Simulation summary

Q: What does r2SCAN give for tetragonal Pd6NbTi (#123)?
A: The max. atomic-sphere spin moment ms is 0.61 μB.

Q: What does r²SCAN+rVV10 give for LiLaEuSe3 (C2/m)?
A: The max. atomic-sphere spin moment ms is 6.83 μB.

Task: estimate the r2SCAN result for monoclinic UPb2Li3S6 (#12).
Answer: max. atomic-sphere spin moment ms 1.21 μB

Q: What does r2SCAN give for antiperovskite TlTi3N?
A: The max. atomic-sphere spin moment ms is 0.48 μB.

Task: estimate the r2SCAN result for monoclinic Ni3CrP4 (#6).
Answer: max. atomic-sphere spin moment ms 1.24 μB

In the lab, Mn2P (hexagonal, P-62m) shows an ordered moment of 0.02 μB (for Mn, 4.2 K, Mn I site).
Q: What does r2SCAN give for tetragonal Mn2P (#129)?
A: The max. atomic-sphere spin moment ms is 3.45 μB.

Q: What does r²SCAN+rVV10 give for monoclinic CeLaRb2Se4 (#10)?
A: The max. atomic-sphere spin moment ms is 1.02 μB.

Task: estimate the r2SCAN result for AgZn3(CO3)4 (C2).
Answer: max. atomic-sphere spin moment ms 0.39 μB

Task: estimate the r2SCAN result for triclinic YSr2F8 (#2).
Answer: max. atomic-sphere spin moment ms 0.54 μB

Task: estimate the r²SCAN+U+rVV10 result for trigonal VZrCl6 (#163).
Answer: max. atomic-sphere spin moment ms 2.45 μB

Task: estimate the r²SCAN+U result for 6H-BaFeO3 (P63/mmc).
Answer: max. atomic-sphere spin moment ms 3.80 μB, splitting between spin-up and spin-down bands averaged over the top 1 eV of filled states 0.014 eV, avg. spin splitting (CBM to CBM + 1 eV) 0.008 eV, maximum spin polarisation of the current 0.0 % and energy difference E_non-AM − EAM between the most stable non-altermagnetic and altermagnetic orders 0.2 meV per magnetic atom

Q: What does r²SCAN+U+rVV10 give for monoclinic CuNaKBr4 (#11)?
A: The max. atomic-sphere spin moment ms is 0.43 μB.